First-principles data

1. hydrogen interstitial (H_i) in the vicinity of the bixbyite In2O3(001)–amorphous Al2O3 interface, 0.6 Å into the amorphous Al2O3 from interface 2, bonded to 1 O at charge +1, bonded to 2 Al at charge -1: HISS (remark: one site in one model; one charge is only metastable; the same calculation in HSE06 missed its lab check) thermodynamic charge transition level ε(+1/0) above the valence-band maximum of bixbyite In2O3 6.50 eV